At the r²SCAN level, 8-manganese tetraphosphide shows a stiffness coefficient c11 of 309 GPa, a stiffness coefficient c12 of 87.2 GPa, a stiffness coefficient c13 of 43.5 GPa, a stiffness coefficient c22 of 341 GPa, a stiffness coefficient c23 of 33.9 GPa and a stiffness coefficient c33 of 316 GPa. According to r²SCAN, Mo₂CoB₂ [Immm, #71] has a stiffness coefficient c44 of 216 GPa, a stiffness coefficient c55 of 236 GPa and a stiffness coefficient c66 of 240 GPa. According to r²SCAN, BiAlF₆ [R3̄, #148] has a stiffness coefficient c11 of 47.0 GPa, a stiffness coefficient c12 of -11.3 GPa, a stiffness coefficient c13 of 19.0 GPa, a stiffness coefficient c33 of 71.4 GPa, a stiffness coefficient c44 of 44.9 GPa and a stiffness coefficient c14 of -20.7 GPa. According to r²SCAN, Sr4LaIn5 [P4/mmm] has a stiffness coefficient c11 of 47.7 GPa, a stiffness coefficient c12 of 27.3 GPa, a stiffness coefficient c13 of 26.7 GPa, a stiffness coefficient c33 of 47.6 GPa, a stiffness coefficient c44 of 32.3 GPa and a stiffness coefficient c66 of 34.0 GPa. At the r²SCAN level, K₂SnP₂O₇ [P2₁/c, #14] shows a stiffness coefficient c44 of 16.4 GPa, a stiffness coefficient c55 of 22.6 GPa, a stiffness coefficient c66 of 13.1 GPa, a stiffness coefficient c15 of 10.2 GPa, a stiffness coefficient c25 of 0.1 GPa and a stiffness coefficient c35 of 9.7 GPa. At the r²SCAN level, Sr₂Mg₃Ga₂ [C2/m, #12] shows a stiffness coefficient c11 of 63.8 GPa, a stiffness coefficient c12 of 13.4 GPa, a stiffness coefficient c13 of 21.1 GPa, a stiffness coefficient c22 of 80.1 GPa, a stiffness coefficient c23 of 21.3 GPa and a stiffness coefficient c33 of 53.4 GPa. At the r²SCAN level, Y3Co2B2N3 [I4/mmm] shows a stiffness coefficient c11 of 337 GPa, a stiffness coefficient c12 of 135 GPa, a stiffness coefficient c13 of 120 GPa, a stiffness coefficient c33 of 366 GPa, a stiffness coefficient c44 of 120 GPa and a stiffness coefficient c66 of 150 GPa. At the r²SCAN level, L12 CrPd₃ [Pm3̄m, #221] shows a stiffness coefficient c11 of 211 GPa, a stiffness coefficient c12 of 149 GPa and a stiffness coefficient c44 of 85.9 GPa. At the r²SCAN level, Zr₇O₈N₄ [P1̄, #2] shows a stiffness coefficient c44 of 103 GPa, a stiffness coefficient c55 of 110 GPa, a stiffness coefficient c66 of 101 GPa, a stiffness coefficient c14 of 6.4 GPa, a stiffness coefficient c15 of 26.3 GPa and a stiffness coefficient c16 of -0.7 GPa. According to r2SCAN+rVV10, C₉H₁₆B₉NO [P1̄, #2] has a stiffness coefficient c11 of 20.6 GPa, a stiffness coefficient c12 of 7.1 GPa, a stiffness coefficient c13 of 9.6 GPa, a stiffness coefficient c22 of 19.3 GPa, a stiffness coefficient c23 of 5.2 GPa and a stiffness coefficient c33 of 25.1 GPa. At the r²SCAN level, YScIr₂Ga₄ [Amm2, #38] shows a stiffness coefficient c11 of 130 GPa, a stiffness coefficient c12 of 121 GPa, a stiffness coefficient c13 of 79.7 GPa, a stiffness coefficient c22 of 217 GPa, a stiffness coefficient c23 of 92.4 GPa and a stiffness coefficient c33 of 189 GPa. According to r²SCAN, BaCa₂AgF₈ [P1̄, #2] has a stiffness coefficient c44 of 26.0 GPa, a stiffness coefficient c55 of 32.9 GPa, a stiffness coefficient c66 of 21.3 GPa, a stiffness coefficient c14 of 4.6 GPa, a stiffness coefficient c15 of -5.2 GPa and a stiffness coefficient c16 of 8.3 GPa. At the r²SCAN level, Rh₂ZnIn₂ [Immm, #71] shows a stiffness coefficient c44 of 52.0 GPa, a stiffness coefficient c55 of 41.6 GPa and a stiffness coefficient c66 of 79.5 GPa. At the r²SCAN level, Ti2Pd3Cu2 [C2/m] shows a stiffness coefficient c11 of 285 GPa, a stiffness coefficient c12 of 138 GPa, a stiffness coefficient c13 of 118 GPa, a stiffness coefficient c22 of 225 GPa, a stiffness coefficient c23 of 172 GPa and a stiffness coefficient c33 of 219 GPa. At the r²SCAN level, Nb2Ag [Fmmm] shows a stiffness coefficient c11 of 198 GPa, a stiffness coefficient c12 of 125 GPa, a stiffness coefficient c13 of 125 GPa, a stiffness coefficient c22 of 224 GPa, a stiffness coefficient c23 of 88.6 GPa and a stiffness coefficient c33 of 237 GPa. According to r2SCAN+rVV10, Ag₂In₂SeS₃ [C2, #5] has a stiffness coefficient c44 of 17.9 GPa, a stiffness coefficient c55 of 11.5 GPa, a stiffness coefficient c66 of 20.0 GPa, a stiffness coefficient c15 of -7.1 GPa, a stiffness coefficient c25 of -0.7 GPa and a stiffness coefficient c35 of 3.6 GPa. At the r²SCAN level, La₂NiIr [Amm2, #38] shows a stiffness coefficient c44 of 20.1 GPa, a stiffness coefficient c55 of 34.1 GPa and a stiffness coefficient c66 of 16.3 GPa. At the r²SCAN level, Y₂Pd₂Ga₃ [C2/m, #12] shows a stiffness coefficient c11 of 156 GPa, a stiffness coefficient c12 of 77.3 GPa, a stiffness coefficient c13 of 71.0 GPa, a stiffness coefficient c22 of 178 GPa, a stiffness coefficient c23 of 82.8 GPa and a stiffness coefficient c33 of 147 GPa. According to r²SCAN, VFeGa [I4mm, #107] has a stiffness coefficient c11 of 192 GPa, a stiffness coefficient c12 of 71.9 GPa, a stiffness coefficient c13 of 112 GPa, a stiffness coefficient c33 of 177 GPa, a stiffness coefficient c44 of 96.9 GPa and a stiffness coefficient c66 of 133 GPa. According to r²SCAN, V₁₃Rh₃ [Amm2, #38] has a stiffness coefficient c44 of 102 GPa, a stiffness coefficient c55 of 66.2 GPa and a stiffness coefficient c66 of 72.1 GPa. According to r2SCAN+rVV10, C₁₂H₈FN₃ [P1̄, #2] has a stiffness coefficient c44 of 2.6 GPa, a stiffness coefficient c55 of 10.6 GPa, a stiffness coefficient c66 of 4.8 GPa, a stiffness coefficient c14 of 0.7 GPa, a stiffness coefficient c15 of 2.3 GPa and a stiffness coefficient c16 of 1.7 GPa. According to r2SCAN+rVV10, C₆H₈Cl₄N₄Pd [P2₁/c, #14] has a stiffness coefficient c44 of 11.0 GPa, a stiffness coefficient c55 of 31.5 GPa, a stiffness coefficient c66 of 10.2 GPa, a stiffness coefficient c15 of 23.9 GPa, a stiffness coefficient c25 of 2.9 GPa and a stiffness coefficient c35 of 29.3 GPa. According to r2SCAN+rVV10, C₄H₁₂O₁₀Sr [P1̄, #2] has a stiffness coefficient c11 of 50.1 GPa, a stiffness coefficient c12 of 22.7 GPa, a stiffness coefficient c13 of 24.5 GPa, a stiffness coefficient c22 of 54.0 GPa, a stiffness coefficient c23 of 33.7 GPa and a stiffness coefficient c33 of 66.0 GPa. According to r²SCAN, Ca₂Ni₂Rh₃B₄ [Fmmm, #69] has a stiffness coefficient c44 of 82.9 GPa, a stiffness coefficient c55 of 77.0 GPa and a stiffness coefficient c66 of 33.5 GPa.